{"formula": "V5Pd", "sg": "P4/mmm, no. 123", "xc": "PET-OMAD-S (machine-learned potential)", "volume [Å³ per atom]": 13}
{"formula": "InSeBr", "sg": "P21/m", "xc": "SCAN", "remark": "doubtful: it includes the strain energy of another functional's geometry", "formation energy [eV per atom]": -0.8}
{"formula": "WCrCo", "sg": "Imma, no. 74", "xc": "PBEsol", "volume [Å³ per atom]": 12}
{"formula": "C3H12AlN", "sg": "R3m, no. 160", "case": "at 2 GPa", "xc": "HSE06+D3", "remark": "doubtful", "hole mass (harmonic mean over directions) [m_e]": 2.941}
{"formula": "SrCa5Pt3Li3", "sg": "Cm, no. 8", "xc": "TM", "theoretical band gap [eV]": 0.0}
{"formula": "MgFePd6", "sg": "P4/mmm, no. 123", "case": "-2% biaxial strain in the (001) plane", "xc": "PBEsol+DMFT", "largest lasting moment of a d shell in the paramagnet [μB]": 2.922, "largest instantaneous moment of a d shell [μB]": 3.044}
{"formula": "carbon dioxide", "sg": "R-3c, no. 167", "case": "at 4 GPa", "xc": "r²SCAN+D3(BJ)", "lowest optical phonon at the zone centre (negative if imaginary) [cm⁻¹]": 55.65}
{"formula": "Fe2PtAl3", "sg": "P4/mmm, no. 123", "case": "+2% uniaxial strain along [100], other dimensions held", "xc": "LDA", "remark": "doubtful: the result may owe much to the strain of another method's geometry", "density of states within about 0.2 eV of the Fermi level [states/eV per atom]": 0.773, "spin polarisation near the Fermi level [%]": -45.45, "largest spin moment on one atom [μB]": 0.361}
{"formula": "germanium diselenide", "sg": "P41212, no. 92", "xc": "HSE06", "formation energy [eV per atom]": -0.3, "experiment": "GeSe2 (phase not stated): formation enthalpy = -93.2 kJ/mol (298.15 K)"}
{"formula": "ReNi4Pd2Zn", "sg": "P-4m2, no. 115", "xc": "MGGAC", "density of states within about 0.2 eV of the Fermi level [states/eV per atom]": 0.767}
{"formula": "SrAg2Hg6", "sg": "Immm, no. 71", "xc": "PBEsol", "remark": "without LO-TO splitting", "highest zone-center phonon frequency [cm⁻¹]": 132}
{"formula": "Nb5Ga6", "sg": "Cmmm", "xc": "PET-MAD-S 1.6 (machine-learned potential)", "remark": "without LO-TO splitting", "highest zone-center phonon frequency [cm⁻¹]": 322}
{"formula": "Sc3Au2Al2Zn2", "sg": "Cm, no. 8", "xc": "SevenNet-0 (machine-learned potential)", "formation energy [eV per atom]": -0.6}
{"formula": "Mo6RhPd", "sg": "Pm-3, no. 200", "xc": "PBEsol", "Poisson's ratio (Hill average)": 0.353, "longitudinal speed of sound in a polycrystal [km/s]": 6.050, "transverse speed of sound in a polycrystal [km/s]": 2.881, "elastic Debye temperature [K]": 391.0}
{"formula": "MgBeZn2S4", "sg": "I-42m, no. 121", "xc": "PBEsol", "mean electron effective mass [electron masses]": 0.24}
{"formula": "Pd3Al2Sn3", "sg": "R-3m", "xc": "PET-OMAD-S (machine-learned potential)", "lowest optical phonon at the zone centre (negative if imaginary) [cm⁻¹]": -96.97}
{"formula": "Rb3TaTe4", "sg": "I-43m, no. 217", "xc": "r²SCAN", "formation energy [eV per atom]": -1.0}
{"formula": "TaAg2Cu", "sg": "P4/mmm, no. 123", "xc": "HSE06", "theoretical band gap [eV]": 0.0}
{"formula": "Ag2ZnBr4", "sg": "Aem2, no. 39", "case": "on the lattice of Ag2ZnCl4", "xc": "PBEsol", "mean electron effective mass [electron masses]": 0.25}
{"formula": "Ba4NiAgO8", "sg": "Cmmm, no. 65", "case": "+1% uniaxial strain along [100]", "xc": "PET-OMat-S (machine-learned potential)", "volume [Å³ per atom]": 16}
{"formula": "ordered Rb0.8Na0.2I", "sg": "Immm, no. 71", "xc": "r²SCAN", "formation energy [eV per atom]": -1.8}
{"formula": "PtAl5", "sg": "P-3m1", "xc": "MS0", "density of states within about 0.2 eV of the Fermi level [states/eV per atom]": 0.373}
{"formula": "RbCoC4O4", "sg": "I-4, no. 82", "xc": "HSE06", "theoretical band gap [eV]": 5.0}
{"formula": "NiGeO3", "sg": "R32", "case": "R32 order with 75% unlike pairs", "xc": "r²SCAN", "largest spin moment on one atom [μB]": 1.666, "energy relative to the R-3 order with 25% unlike pairs [meV/atom]": 36.06}
{"formula": "Nb4ZnC2As", "sg": "P-6m2, no. 187", "xc": "PBEsol", "volume [Å³ per atom]": 14}
{"formula": "Nb3Se4", "sg": "P63/m, no. 176", "xc": "r²SCAN+SOC", "density of states within about 0.4 eV of the Fermi level [states/eV per atom]": 0.421}
{"formula": "GdSCl", "sg": "P4/nmm, no. 129", "xc": "B3PW91", "largest spin moment on one atom [μB]": 6.854}
{"formula": "ordered Cd0.25Zn0.75O", "sg": "P-4m2, no. 115", "case": "-2.25% biaxial strain in the (001) plane, other dimensions held", "xc": "PBEsol", "reflectance at 589 nm [%]": 13.96, "refractive index at 589 nm": 2.051, "extinction coefficient at 589 nm": 0.476, "refractive index at 193 nm": 2.035, "extinction coefficient at 193 nm": 0.538}
{"formula": "Nb8Rh", "sg": "Fmmm", "xc": "PBEsol", "remark": "without LO-TO splitting", "highest zone-center phonon frequency [cm⁻¹]": 220}
{"formula": "HgZn5S4Te2", "sg": "R3", "xc": "Stillinger-Weber (force field)", "bulk modulus [GPa]": 85}
{"formula": "Cu2CdSnS3Se", "sg": "Cc, no. 9", "xc": "r²SCAN", "volume [Å³ per atom]": 22}
{"formula": "vacancy-ordered double perovskite rubidium hexachloroplatinate(IV)", "sg": "Fm-3m, no. 225", "xc": "GW (G0W0@HSE06)", "theoretical band gap [eV]": 4.8}